Simulation summary

* Ru [P63/mmc], cleavage through a sheet of Al on Ru sites in the (0001) plane, 3.95 Al per nm² or 1 per 4 primitive cells of the plane, neutral cell, cut between atomic planes 2.13 Å apart: r2SCAN+rVV10 on r2SCAN geometries (remark: not checked against measurements) relaxed work of separation W<sub>sep</sub> (both surfaces combined) 5.93 J m⁻²
* gas-phase ion-pair formation e⁻ + Ru(allyl)Br → Ru(allyl)⁺ + Br⁻ + e⁻: B2GP-PLYP-D3(BJ)//ωB97X-D3(BJ) (remark: not checked against measurements) thermochemical threshold at 0 K 6.98 eV